DFT results

We ran r2SCAN+rVV10 on Ag_5 supported on single-layer h-BN (unreacted with the surface) (remark: this method missed its lab check; the program warned about an electronic state) and found that its energy of the heaped or upright form less the flat-lying form is 0.29 eV. When a 6-atom Ti cluster on α-cristobalite SiO2(101) with 4.9 F per nm² (unreacted with the surface) is calculated with DFT-PBEsol (remark: the same calculation in r2SCAN+rVV10 missed its lab check; may include a change of the surface itself; an atom lies within the surface; rests on an intact structure that is metastable against reacting with the surface; the program warned about an electronic state; the flat form isn't level), the energy of the heaped or upright form less the flat-lying form is -2.64 eV. We ran r2SCAN+rVV10 on Ta_3 cluster on 1L-MoS2 (unreacted with the surface) (remark: this method missed its lab check; rests on an intact structure that is metastable against reacting with the surface) and found that its energy of the heaped or upright form less the flat-lying form is 1.71 eV. We ran rev-vdW-DF2 on Ir_3 cluster on the clean AlN(10-10) surface (unreacted with the surface) (remark: the same calculation in r2SCAN+rVV10 missed its lab check) and found that its energy of the heaped or upright form less the flat-lying form is 1.38 eV.